Calculated properties

crystal, symmetry, theory, remark, minimum wavelength for anomalous GVD in a waveguide [nm]
Sr2La2O5, Cmce, "MPB, on r2SCAN with the gap of HSE06", -, 595
In2Te5(I), Cc, "MPB, on r2SCAN+rVV10 with the gap of HSE06", the shortest wavelength that was tried, 1037